When a TiN(100) (Fm3̄m) contact on TlCl(110) (Pm3̄m) is calculated with r2SCAN+rVV10 with HSE06 band edges (remark: this method failed a lab check: a barrier's change between two metals on one substrate), the electron barrier is -0.540 eV and the hole barrier is 2.81 eV. We ran r2SCAN with HSE06 band edges on TiN in contact with AlSb(110) (remark: this method failed a lab check: a barrier's change between two contacts on one III–V crystal; this method failed a lab check: a barrier's change between two nitrides or other such compounds on Si or Ge) and found that its electron barrier is 1.19 eV and its hole barrier is 0.383 eV.